Simulation summary

We ran r2SCAN meta-GGA on an O atom (neighbours Ga at 1.88 Å (which has 4 O), Zn at 1.97 Å (4 O), Zn at 2.08 Å (4 O), In at 2.18 Å (6 O)) in amorphous phase of In-Ga-Zn-O with 4:2:3 cation stoichiometry (quenched sample no. 5, free of defects) (remark: not checked against measurements; a learned potential made the glass) and found that its initial-state O 1s binding-energy shift (relative to its element's mean in the defect-free film) is 0.28 eV.

When the activated complex for oxygen diffusion into the aluminum-terminated (100) face of RuAl (1.4 O/nm², most stable surface site ↔ most stable subsurface site within the top 2.15 Å) is calculated with rev-vdW-DF2, the vibrational frequency of O in the fixed host (lower of two modes across the path) is 309 cm⁻¹ and the vibrational frequency of O in the fixed host (higher of two modes across the path) is 607 cm⁻¹.

We ran ωB97M-V//r²SCAN+rVV10 on PCl3 adsorbed on bare α-Al2O3(0001) (coverage 0.73 per nm², reacted: split into P (on O) and 3 × Cl (on Al), 3 P-Cl bonds opened) (remark: not checked against measurements; other products may be lower) and found that its reactive adsorption energy from the gas (negative if exothermic) is -4.96 eV.

We ran RPBE ΔSCF on r²SCAN+rVV10 geometries on a surface Ru atom (bonded to H and 9 Ru, and to S of the adsorbate; 0.1 Å above the adsorbate-free surface's top heavy atom) beside reacted PhSH (split into C6H5S (on Ru) and H (on Ru)) on clean Ru(0001) (adsorption density 0.99 nm⁻²) (remark: its lab check passed, but had no case like this; other products may be lower) and found that its core-level Ru 3d5/2 binding energy (from the Fermi level, calibrated to one measured line) is 279.79 eV and its core-level Ru 3d5/2 binding-energy shift (relative to the substrate's own line) is -0.20 eV.

We ran optB88-vdW//r²SCAN+rVV10 on the reaction MoO2Cl2 → MoOCl2* + O* at a full inhibitor layer of pivalic acid (bound by tBuCOOH → C5H9O* + O* + ½ H2; 2.6 per nm²) on bare Mo(110) (1.54 nm² cell) (remark: not checked against measurements; from a constrained structure, not a true saddle; the inhibitors move aside, over an unknown barrier; the top may be a constrained point on the way into the layer) and found that its transition-state energy (relative to the separated reactants) is -0.14 eV and its shift of the transition-state energy by the inhibitor (inhibited less uninhibited surface, each at its best site) is 4.49 eV.

When boron at an interstitial site (B_i) in monoclinic hafnium dioxide (charge-state-specific ground-state geometry) is calculated with HSE06 hybrid DFT (remark: not checked against measurements), the transition level above the valence band top at a hydrostatic volume change of -1.5% (+1/-1) is 4.886 eV, the transition level above the valence band top at a hydrostatic volume change of +1.5% (+1/-1) is 4.906 eV, the transition level above the valence band top at -2% biaxial strain in the (001) plane (+1/-1) is 5.036 eV, the transition level above the valence band top at +2% biaxial strain in the (001) plane (+1/-1) is 4.820 eV, the transition level above the valence band top at -1% strain under uniaxial stress along [100] (+1/-1) is 4.880 eV and the transition level above the valence band top at +1% strain under uniaxial stress along [100] (+1/-1) is 4.897 eV.

We ran r²SCAN on HSE06 geometries on a nitrogen dopant on an oxygen site neighboring a vacancy on the zinc sublattice (N_O–V_Zn) in indium gallium zinc oxide (InGaZnO4) (P2/m) (row-wise ordering of Ga and Zn, pseudo-Cs defect with charge q = -2 and electron spin S = 1/2, O lattice site with a coordination shell of 2 Ga and 2 Zn at ⟨d⟩ = 2.03 Å) and found that its net spin on all the Ga atoms is -0.02 electrons, its net spin on all the In atoms is 0.00 electrons, its net spin on all the N atoms is 0.90 electrons, its net spin on all the O atoms is 0.12 electrons and its net spin on all the Zn atoms is 0.00 electrons.

When the aqueous conversion of [Hf(C4H3O6)(OH)3(H2O)]²⁻ (distorted octahedral, singlet, ligand bound by 1 alcohol O and 1 carboxyl O, protonated at alcohol O) to [Hf(C4H3O6)(OH)3]²⁻ (octahedral, singlet, ligand bound by 1 alcohol O and 2 carboxyl O, protonated at alcohol O) (balanced by liquid water; ligand, in any protonation state: L-tartrate) is calculated with r²SCAN-D4/SMD//B3LYP-D4 with no outer waters (remark: not checked against measurements), the standard Gibbs energy change at 25 °C is -14.8 kJ/mol.

When the GeF2Cl⁻ + H dissociation channel of electron attachment to an isolated GeHF2Cl molecule is calculated with B2GP-PLYP-D3(BJ)//ωB97X-D3(BJ) (remark: not checked against measurements), the thermochemical threshold energy at 0 K is -0.32 eV.

We ran HSE06 ΔSCF on r²SCAN+rVV10 geometries on an F atom (bonded to Si of the surface) of reacted HF (split into F (on Si) and H (on Si)) on clean Si(100)-p(2×2) surface with asymmetric dimers (adsorption density 0.85 nm⁻²) (remark: not checked against measurements; other products may be lower) and found that its core-level F 1s binding-energy shift (relative to F bonded to H in gaseous HF) is -3.78 eV.

We ran RPBE on rescaled r²SCAN geometries on a free-standing [2-1-10] nanowire (d = 0.48 nm) of niobium disilicide (NbSi2) (P6222) (6 atoms/cell, cell formula Nb2Si4, 300 K, I ∥ wire axis) (remark: not checked against measurements; partly reconstructed from the ideal cut; gapped, so only thermal carriers conduct and the value is very unsure) and found that its ballistic conductance is 0.169 G₀, its ballistic conductance per cross-sectional area is 0.0705 ×10¹⁵ S/m², its ratio to the bulk's ballistic conductance per area is 0.199 and its ratio to the bulk's conductivity (at the same constant relaxation time) is 0.148.

We ran r²SCAN+rVV10 with PBEsol's Born charges and ε∞ on NaCl-type MgO with 2 Be substituted for Mg per 16 formula units (one quasi-random cell, (111) film clamped to the lattice of TiN, space group P1, pseudocubic axes a ≤ b ≤ c, single domain at 0 K and fixed strain) (remark: this method missed its lab check; r2SCAN+rVV10 misses the rise in permittivity seen in real (Be,Mg)O films) and found that its lowest principal static permittivity is 9.53, its middle principal static permittivity is 10.0 and its highest principal static permittivity is 10.7.

When a Zn atom (bonded to 4 O; 3.92 Å from the defect) at an O vacancy holding one H (charge +1; as H on metal; the missing O was bonded to 2 In, 1 Ga and 1 Zn; nearest metals In at 2.1 Å, In at 2.3 Å, Ga at 2.3 Å, Zn at 3.0 Å and Zn at 3.4 Å) in amorphous phase of In-Ga-Zn-O with 2:1:3 cation stoichiometry is calculated with LAK on r²SCAN geometries (remark: such values missed their lab check; a learned potential made the glass; the sign means little, as η is near 1), the quadrupole coupling C_Q of ⁶⁷Zn is -18.1 MHz.

When a chlorine-on-aluminum substitution in Al5W (P6322, No. 182) (aluminum site at Wyckoff position 2b) is calculated with RPBE + defect scattering theory (remark: not checked against measurements; only the initial slope, as a whole at.% may add far less), the residual resistivity in the dilute limit (averaged over directions) is 15.5 μΩ cm per at.%.

We ran PBEsol (partly with r²SCAN force constants) + T-matrix on V on C's site in C (Fd-3m) (charge -1, 2 unpaired electrons) (remark: not checked against measurements; leaves out scattering by the defect's spin or reorientation; from a small supercell, whose images affect the defect strongly) and found that its resonant phonon-scattering frequency is 6.5 THz.

We ran LC-ωPBE-D3(BJ)/SMD//B3LYP-D4 on the aqueous cleavage of the Si-O bond of Si(OH)3-OSi(OH)3 (a cluster model of SiO2) by HF2⁻ (3 further explicit waters, etchant at 1 mol/L, associative path) (remark: this method missed its lab check) and found that its Gibbs energy of the reactant complex relative to the separated reactants (25 °C) is -4.1 kJ/mol, its Gibbs energy of the first transition state relative to the separated reactants (Si-F forms and H transfer, 25 °C) is 44.8 kJ/mol, its Gibbs energy of the first intermediate relative to the separated reactants (adduct, 25 °C) is 25.8 kJ/mol, its Gibbs energy of the second transition state relative to the separated reactants (H transfer, 25 °C) is 37.2 kJ/mol, its Gibbs energy of the second intermediate relative to the separated reactants (adduct, 25 °C) is 34.7 kJ/mol and its Gibbs energy of the third transition state relative to the separated reactants (Si-O breaks, 25 °C) is 43.8 kJ/mol.